Computed values

LiYMo₃O₈ in No. 156 was studied in r²SCAN+U and HSE06, where its elastic stiffness constant C11 equals 195 GPa, its elastic stiffness constant C12 equals 101 GPa, its elastic stiffness constant C13 equals 109 GPa, its elastic stiffness constant C33 equals 181 GPa, its elastic stiffness constant C44 equals 57.3 GPa and its elastic stiffness constant C14 equals -6.0 GPa.

Within DFT (r2SCAN), sodalite-type Cd₄Al₆O₁₂S is found to have an elastic stiffness constant C11 of 145 GPa, an elastic stiffness constant C12 of 90.8 GPa and an elastic stiffness constant C44 of 40.9 GPa.